Q: What does r2SCAN+rVV10 give for the (010) face of CrMnSb$_2$O$_8$ (Cmmm) (9.9 Å thick film) (remark: not the ground state; doubtful: it includes the strain energy of another functional's geometry)?
A: The surface energy is 0.85 J/m2.

Q: What does r2SCAN meta-GGA give for the (110) face of CsPSSe$_2$ (Immm) (5.7 Å thick film)?
A: The surface energy is 0.08 J/m2.

Task: estimate the DFT (PBEsol) result for the (110) face of PtCuAl (F$\bar{4}$3m) (8.2 Å thick film).
Answer: surface energy 1.37 J/m2

Task: estimate the PET-OMat-S (machine-learned potential) result for the (110) face of YSc$_2$Al (P4mm) (9.4 Å thick film).
Answer: surface energy 0.98 J/m2

Task: estimate the DFT-LDA result for the (10$\bar{1}$0) face of rhombohedral trinickel diselenide (R32) (10.3 Å thick film) (remark: doubtful: it includes the strain energy of another functional's geometry).
Answer: surface energy 1.16 J/m2

Task: estimate the PET-OMAD-S (machine-learned potential) result for the (100) face of SrRuSi$_3$ (I4mm) (6.3 Å thick film).
Answer: surface energy 1.04 J/m2

Q: What does PET-MAD-S 1.6 (machine-learned potential) give for the (010) face of SrYAgSTe$_2$ (Cmcm) (14.3 Å thick film)?
A: The surface energy is 0.61 J/m2.

Q: What does WC give for the (101) face of AuIn$_8$ (I4/mmm) (8.2 Å thick film) (remark: doubtful: it includes the strain energy of another functional's geometry)?
A: The surface energy is 0.45 J/m2.